Q: What does PBEsol give for Ag2BaSiSTe3 (space group Cm, no. 8)?
A: The lowest optical-branch frequency at the BZ center (negative for an imaginary mode) is 12.10 cm^-1.

Q: What does PET-OMat-S (machine-learned potential) give for ordered In0.25Al0.75Sb (space group P3m1, no. 156) ((11-20) plane strained biaxially by +3%, remaining dimensions unchanged)?
A: The lowest optical-branch frequency at the BZ center (negative for an imaginary mode) is 34.54 cm^-1.

Q: What does r2SCAN give for Pb6S5Se (space group C2/m, no. 12)?
A: The lowest optical-branch frequency at the BZ center (negative for an imaginary mode) is 24.69 cm^-1.

Task: estimate the HSE06 result for ordered Cu2ZnSi0.5Ge0.5S4 (space group Pm, no. 6) (in the unit cell of Cu4Cd2SiGeS8).
Answer: lowest optical-branch frequency at the BZ center (negative for an imaginary mode) 64.50 cm^-1

Task: estimate the PET-OMAD-S (machine-learned potential) result for HfVW2 (space group F-43m).
Answer: lowest optical-branch frequency at the BZ center (negative for an imaginary mode) 144.3 cm^-1

Task: estimate the PET-MAD-S 1.6 (machine-learned potential) result for LaAuO2 (space group R-3m, no. 166) (in the unit cell of AgLaO2).
Answer: lowest optical-branch frequency at the BZ center (negative for an imaginary mode) 82.97 cm^-1

Task: estimate the PBEsol result for L21 AlRu2Nb (+1.6% axial strain in the [001] direction).
Answer: lowest optical-branch frequency at the BZ center (negative for an imaginary mode) 196.3 cm^-1

Task: estimate the GFN1-xTB (tight binding) result for ordered In0.2Ga0.6Al0.2As (space group R3m, no. 160).
Answer: lowest optical-branch frequency at the BZ center (negative for an imaginary mode) 22.31 cm^-1